Simulation summary

surface reaction CH2C_ads → CH2_ads + C_ads over Mo(111) by harmonic transition-state theory on RPBE//rev-vdW-DF2 => lg(k_fwd/s⁻¹) at 200 °C 3.5, lg(k_fwd/s⁻¹) at 300 °C 5.1, lg(k_fwd/s⁻¹) at 400 °C 6.3, log10 of the reverse rate constant in s⁻¹ at 300 °C, per site at unit coverages 6.7